According to DD-r2SCAN, Sn on Zn's site next to interstitial H in wurtzite ZnO [P63mc] (net spin 0 μB at charge +3 and 1 μB at charge +2, in a metastable form at charge +3) (remark: one charge is never the lowest (negative U); the pair isn't bound at some charges; one vibration describes it poorly; such values missed their lab check) has a Huang-Rhys parameter for charge state +3, from the relaxed geometry of charge state +2 of 45, an effective vibrational energy ħΩ of the charge +3 state along the +3/+2 configuration coordinate of 48 meV and an effective vibrational energy ħΩ of the charge +2 state along the +3/+2 configuration coordinate of 42 meV.

At the r2SCAN level, Se_{Zn} in ZnSe (overall spin moment 0 μB when the defect charge is 0, 1 μB when it is -1) (remark: a lower electronic state was found; one vibration describes it poorly; such values missed their lab check) shows a Huang-Rhys parameter for charge state 0, from the relaxed geometry of charge state -1 of 78, an effective vibrational energy ħΩ of the charge 0 state along the 0/-1 configuration coordinate of 11 meV, an effective vibrational energy ħΩ of the charge -1 state along the 0/-1 configuration coordinate of 10 meV and an emission FWHM at 0 K for hole capture in charge state -1 of 0.21 eV.

At the DD-r2SCAN level, N on O's site next to interstitial F in alpha-quartz SiO2 [P3221] (net spin 1 μB at charge -1 and 0 μB at charge -2) (remark: it has rearranged away from the named sites; the pair isn't bound at some charges; one vibration describes it poorly; such values missed their lab check) shows a Huang-Rhys parameter for charge state -1, from the relaxed geometry of charge state -2 of 52, an effective vibrational energy ħΩ of the charge -1 state along the -1/-2 configuration coordinate of 27 meV, a Huang-Rhys parameter for charge state -2, from the relaxed geometry of charge state -1 of 73, an effective vibrational energy ħΩ of the charge -2 state along the -1/-2 configuration coordinate of 32 meV, a full width at half maximum of the emission band at 0 K for electron capture at charge -1 of 0.52 eV and an emission FWHM at 0 K for hole capture in charge state -2 of 0.48 eV.

At the HISS level, Asᵢ in GaAs (M_tot = 0 μ_B at q = +1, M_tot = 1 μ_B at q = 0, metastable state at q = 0) (remark: one vibration describes it poorly; from an extrapolated curve; such values missed their lab check) shows a Huang-Rhys parameter for charge state 0, from the relaxed geometry of charge state +1 of 47.

According to r2SCAN, N_{O} in HfO₂ [Pca2₁] (O site in a shell of 4 Hf, mean radius 2.18 Å, charge states +5 and +4 with net moments of 0 μB and 1 μB respectively, the +4 state being metastable) (remark: it has rearranged away from the named sites; one charge is never the lowest (negative U); an unsure charge correction; one vibration describes it poorly; a lower structure may be missing; from an extrapolated curve; such values missed their lab check) has a Huang-Rhys parameter for charge state +5, from the relaxed geometry of charge state +4 of 22.

At the HISS level, Taᵢ in α-Al₂O₃ (M_tot = 1 μ_B at q = 0, M_tot = 2 μ_B at q = -1, metastable state at q = 0) (remark: one charge is never the lowest (negative U); the spin is unsure; one vibration describes it poorly; from an extrapolated curve; such values missed their lab check) shows a Huang-Rhys parameter for charge state -1, from the relaxed geometry of charge state 0 of 51.

At the HISS level, the (Hᵢ–P_{C}) defect complex in 4H-SiC (at the h site of C, total magnetic moment 0 μ_B for q = +2 and 1 μ_B for q = +1, metastable configuration for q = +2) (remark: one charge is never the lowest (negative U); the pair isn't bound at some charges; one vibration describes it poorly; such values missed their lab check) shows a Huang-Rhys parameter for charge state +2, from the relaxed geometry of charge state +1 of 24, an effective vibrational energy ħΩ of the charge +2 state along the +2/+1 configuration coordinate of 84 meV and an effective vibrational energy ħΩ of the charge +1 state along the +2/+1 configuration coordinate of 83 meV.

At the DD-r2SCAN level, the (Oᵢ–Hᵢ) defect complex in bixbyite In₂O₃ (M_tot = 0 μ_B at q = +1, M_tot = 1 μ_B at q = 0, metastable state at q = +1) (remark: a lower electronic state was found; one charge is never the lowest (negative U); one vibration describes it poorly; such values missed their lab check) shows a Huang-Rhys parameter for charge state +1, from the relaxed geometry of charge state 0 of 62, an effective vibrational energy ħΩ of the charge +1 state along the +1/0 configuration coordinate of 43 meV and an effective vibrational energy ħΩ of the charge 0 state along the +1/0 configuration coordinate of 34 meV.

At the HISS level, Ir on Zr's site in monoclinic ZrO2 [P21/c] (net spin 0 μB at charge -1 and 1 μB at charge -2) (remark: a lower electronic state was found; one charge is never the lowest (negative U); one vibration describes it poorly; such values missed their lab check) shows a Huang-Rhys parameter for charge state -1, from the relaxed geometry of charge state -2 of 110, an effective vibrational energy ħΩ of the charge -1 state along the -1/-2 configuration coordinate of 27 meV and an effective vibrational energy ħΩ of the charge -2 state along the -1/-2 configuration coordinate of 17 meV.

According to HSE06, Hᵢ in MgO (overall spin moment 0 μB when the defect charge is +1, 1 μB when it is 0) (remark: one charge is never the lowest (negative U); one vibration describes it poorly; such values missed their lab check) has a Huang-Rhys parameter for charge state +1, from the relaxed geometry of charge state 0 of 21, an effective vibrational energy ħΩ of the charge +1 state along the +1/0 configuration coordinate of 210 meV, an effective vibrational energy ħΩ of the charge 0 state along the +1/0 configuration coordinate of 66 meV and an emission FWHM at 0 K for hole capture in charge state 0 of 0.65 eV.

According to HISS, Co_{La} in hexagonal La₂O₃ (M_tot = 3 μ_B at q = -1, M_tot = 2 μ_B at q = -2, metastable state at q = -2) (remark: it has rearranged away from the named sites; one vibration describes it poorly; from an extrapolated curve; such values missed their lab check) has a Huang-Rhys parameter for charge state -2, from the relaxed geometry of charge state -1 of 72.

According to r2SCAN, V_{Ti} in anatase TiO₂ [I4₁/amd] (M_tot = 0 μ_B at q = -2, M_tot = 1 μ_B at q = -3, metastable state at q = -2) (remark: one charge is never the lowest (negative U); one vibration describes it poorly; from an extrapolated curve; such values missed their lab check) has a Huang-Rhys parameter for charge state -2, from the relaxed geometry of charge state -3 of 17 and a Huang-Rhys parameter for charge state -3, from the relaxed geometry of charge state -2 of 100.

According to HSE06, Hᵢ in cuprite Cu₂O (M_tot = 0 μ_B at q = +1, M_tot = 1 μ_B at q = 0, metastable state at q = 0) (remark: one vibration describes it poorly; from an extrapolated curve; such values missed their lab check) has a Huang-Rhys parameter for charge state 0, from the relaxed geometry of charge state +1 of 62.

According to r2SCAN, B_{Be} in wurtzite BeO (overall spin moment 0 μB when the defect charge is +1, 1 μB when it is 0) (remark: one charge is never the lowest (negative U); one vibration describes it poorly; such values missed their lab check) has a Huang-Rhys parameter for charge state +1, from the relaxed geometry of charge state 0 of 35, an effective vibrational energy ħΩ of the charge +1 state along the +1/0 configuration coordinate of 107 meV, an effective vibrational energy ħΩ of the charge 0 state along the +1/0 configuration coordinate of 73 meV and an emission FWHM at 0 K for hole capture in charge state 0 of 0.98 eV.

At the HISS level, F on O's site in Si2N2O [Cmc21] (net spin 0 μB at charge +1 and 1 μB at charge 0) (remark: one charge is never the lowest (negative U); one vibration describes it poorly; from an extrapolated curve; such values missed their lab check) shows a Huang-Rhys parameter for charge state 0, from the relaxed geometry of charge state +1 of 77.

According to HISS, C on N's site next to a vacancy of N in β-Si3N4 [P63/m] (on the N site with 3 Si neighbours at a mean 1.73 Å and the N site with 3 Si neighbours at a mean 1.74 Å, net spin 0 μB at charge 0 and 1 μB at charge -1) (remark: one vibration describes it poorly; such values missed their lab check) has a Huang-Rhys parameter for charge state 0, from the relaxed geometry of charge state -1 of 45, an effective vibrational energy ħΩ of the charge 0 state along the 0/-1 configuration coordinate of 25 meV, a Huang-Rhys parameter for charge state -1, from the relaxed geometry of charge state 0 of 47, an effective vibrational energy ħΩ of the charge -1 state along the 0/-1 configuration coordinate of 34 meV, a full width at half maximum of the emission band at 0 K for electron capture at charge 0 of 0.55 eV and an emission FWHM at 0 K for hole capture in charge state -1 of 0.47 eV.